| Formula | Symmetry | Theory | Remark | Harmonic mean of the directional hole effective masses [m_0] |
|---|---|---|---|---|
| Ta₃NbO₁₀ | #6 | DFT (LDA) | doubtful | 4.950 |